Simulation summary

c-In2O3, substitutional F on the O site complexed with substitutional Zn on the In site, charge +1, spin 1/2, on the In site with 6 O at a mean 2.19 Å, about C1 symmetry, nucleus: Zn with 5 O at 2.04 to 2.12 Å, part of the defect, 2.06 Å from the atom with the most spin; DFT-HSE06 (remark: the isotropic part lacks core polarization); principal ⁶⁷Zn hyperfine value (smallest in size): -54.7 MHz; principal ⁶⁷Zn hyperfine value (middle in size): -58.7 MHz; principal ⁶⁷Zn hyperfine value (largest in size): -69.6 MHz